Calculated properties

With GFN1-xTB (tight binding), we obtain for TiO2-II (Pbcn) (+1% biaxial strain in the (100) plane) a hole mass (harmonic mean over directions) of 1.282 m_e, an energy relative to the unstrained cell of 1.713 meV/atom and a mean in-plane stress, positive in tension of 2.999 GPa. In the lab, unstrained TiO2 (anatase, I41/amd) shows a hole mass of 0.8 m_e (298 K). Calculations on ZrMgN2 (R-3m, no. 166) with GGA-PBEsol yield a density of 5.268 g/cm³, a mean distance to the nearest neighbour of 2.229 Å, a lattice constant a of 3.200 Å, a lattice constant c of 15.31 Å and a mean distance from the Zr site to its 6 nearest neighbours of 2.212 Å. Calculations on BiCdO2Cl (P21/m, no. 11) (+0.5% uniaxial strain along [001]) with PBE+D3(BJ) yield a theoretical smallest direct gap of 3.057 eV. Calculations on BiCuCs2F6 (P4/mmm, no. 123) with GGA-PBEsol yield a bulk modulus of 31 GPa. With MACE-MPA-0 (machine-learned potential), we obtain for VNbTi2N4 (R3m, no. 160) (-1.5% biaxial strain in the (10-10) plane) an energy relative to the unstrained cell of 5.414 meV/atom and a mean in-plane stress, positive in tension of -6.052 GPa. With GGA-PBEsol, we obtain for monoclinic TaLaO4 (+0.75% uniaxial strain along [100]) an energy relative to the unstrained cell of 0.270 meV/atom and a uniaxial stress, positive in tension of 1.115 GPa. Calculations on RuNi (R-3m, no. 166) with GGA-PBEsol yield a formation energy of 0.2 eV/atom. Calculations on ThHg2 (P63/mmc) (-1.2% biaxial strain in the (10-10) plane) with MACE-MPA-0 (machine-learned potential) yield a lowest optical phonon at the zone centre (negative if imaginary) of 43.12 cm⁻¹. Calculations on GaFeCd4O7 (P63/mmc, no. 194) with PBE+U yield a theoretical gap between filled and empty bands at the mesh's k-points, which can be wider than the band gap (0 if under 0.1 eV) of 0.15 eV. With SevenNet-0 (machine-learned potential), we obtain for tetrataenite (FeNi) (+1.6% uniaxial strain along [001], other dimensions held) a lowest optical phonon at the zone centre (negative if imaginary) of 164.8 cm⁻¹. Calculations on Cr2ZnO4 (I41/amd, no. 141) with LDA+U yield a magnetic moment of 0.0 μB/atom. With PBE+D3(BJ), we obtain for Mo2W2S7Se (Cm, no. 8) (-2.4% biaxial strain in the (100) plane) (remark: doubtful) an electron effective mass of 0.46 m_e. With GGA-PBEsol, we obtain for Ti5MoIr6 (Pm) a theoretical band gap of 0.0 eV. With r²SCAN, we obtain for Nb8C5N (Cmmm, no. 65) a density of states within about 0.4 eV of the Fermi level of 0.386 states/eV per atom. With WC, we obtain for Al3GaN4 (P3m1, no. 156) (-1.6% uniaxial strain along [0001]) an energy relative to the unstrained cell of 2.781 meV/atom and a uniaxial stress, positive in tension of -5.107 GPa. With HSE03, we obtain for HfPbLa2O6 (R-3, no. 148) (+3% biaxial strain in the (0001) plane) a theoretical band gap of 3.2 eV. Calculations on cubic HfPbO3 with GGA-PBEsol (remark: doubtful) yield a hole mass (harmonic mean over directions) of 0.461 m_e. With PBE0@PBE, we obtain for K3S2O (P3, no. 143) (+1.6% biaxial strain in the (0001) plane) a theoretical smallest direct gap of 3.612 eV. Calculations on hcp Y (P63/mmc) with LDA yield a lowest optical phonon at the zone centre (negative if imaginary) of 85.17 cm⁻¹. Calculations on MoW2Si6 (C222, no. 21) (at 2.5 GPa) with GGA-PBEsol (remark: without LO-TO splitting) yield a highest zone-center phonon of 428 cm-1. Calculations on TiSiO4 (P-6m2) with LDA yield a density of 1.931 g/cm³, a mean distance to the nearest neighbour of 1.652 Å, a lattice constant a of 5.552 Å, a lattice constant c of 9.015 Å and a mean distance from the Ti site to its 4 nearest neighbours of 1.784 Å. Calculations on Ti3BaO6 (P4/mmm, no. 123) with GGA-PBEsol yield a formation energy of -2.8 eV/atom. Calculations on TlAsF6 (R-3, no. 148) with GGA-PBE yield a density of 4.217 g/cm³, a mean distance to the nearest neighbour of 1.932 Å and a mean distance from the Tl site to its 6 nearest neighbours of 2.927 Å. With rev-vdW-DF2, we obtain for Au (Fm-3m) a bulk modulus of 159 GPa. When Au (Fm-3m) is measured, the bulk modulus is 167 GPa (fcc, 298 K).